Computed values

## MgZn2S2Te (space group Imm2)
DFT-PBEsol results
formation energy per atom: -0.78 eV atom⁻¹

## orthorhombic HgZnS2 (space group Pna2_1)
r²SCAN+D4 results
remark: doubtful: it includes the strain energy of another functional's geometry
formation energy per atom: -0.65 eV atom⁻¹

## trigonal ZrSi4C5 (space group P3m1)
DFT-PBEsol results
formation energy per atom: -0.11 eV atom⁻¹

## rhombohedral Ba3As2O8 (space group R-3m)
MACE-MPA-0 (machine-learned potential) results
formation energy per atom: -2.42 eV atom⁻¹
experiment: formation enthalpy -3421 kJ/mol (298 K)

## monoclinic Ca3VO4 (space group P2/c)
DFT-PBEsol results
formation energy per atom: -2.67 eV atom⁻¹

## Fr2YInI6 (space group Fm-3m)
SOGGA11 results
formation energy per atom: -1.25 eV atom⁻¹

## trigonal Hf4SSe7 (space group P3m1)
rVV10 results
formation energy per atom: -1.33 eV atom⁻¹

## tetragonal SrBe2As2 (space group I4/mmm)
DFT-r2SCAN results
formation energy per atom: -0.74 eV atom⁻¹

## tetragonal HfZr3Ge4Sb4 (space group I4mm)
DFT-r2SCAN results
formation energy per atom: -0.62 eV atom⁻¹

## monoclinic Cs2Ag2Cd2Te3Se (space group C2)
PET-OMAD-S (machine-learned potential) results
formation energy per atom: -0.59 eV atom⁻¹

## B2 LuZn (space group Pm-3m)
DFT-HSE06 results
remark: doubtful: it includes the strain energy of another functional's geometry
formation energy per atom: -0.36 eV atom⁻¹

## hexagonal TiTaInC (space group P-6m2)
PET-OMAD-S (machine-learned potential) results
formation energy per atom: -0.65 eV atom⁻¹

## tetragonal SrHfPt (space group P4/nmm)
MS0 results
formation energy per atom: -0.78 eV atom⁻¹

## GaIn3N4 (space group Pmn21)
DFT-r2SCAN results
formation energy per atom: -0.22 eV atom⁻¹

## hexagonal Ca2Ag8ZnHg (space group P-6m2)
DFT-r2SCAN results
formation energy per atom: -0.17 eV atom⁻¹

## tetragonal NbAg5 (space group P4/mmm)
vdW-DF3-opt1 results
formation energy per atom: 0.08 eV atom⁻¹

## hexagonal LaCuO2 (space group P6_3/mmc)
rev-vdW-DF2 results
remark: doubtful: it includes the strain energy of another functional's geometry
formation energy per atom: -2.49 eV atom⁻¹

## CdAl2Te4 (space group P-42m)
PET-MAD-S 1.6 (machine-learned potential) results
formation energy per atom: -0.58 eV atom⁻¹

## orthorhombic SrMgZn2 (space group Amm2)
WC results
formation energy per atom: -0.09 eV atom⁻¹

## TaHfC2 (space group R3m)
DFT-HSE06 results
formation energy per atom: -0.63 eV atom⁻¹

## tetragonal AgIn2PSe2 (space group I-4m2)
PET-MAD-S 1.6 (machine-learned potential) results
formation energy per atom: -0.47 eV atom⁻¹

## hexagonal NaBaAs (space group P-6m2)
PET-OMAD-S (machine-learned potential) results
formation energy per atom: -0.72 eV atom⁻¹

## orthorhombic Ta3NbRu4 (space group Imm2)
PET-OMAD-S (machine-learned potential) results
formation energy per atom: -0.28 eV atom⁻¹

## WNbC2 (space group P31m)
DFT-r2SCAN results
formation energy per atom: -0.10 eV atom⁻¹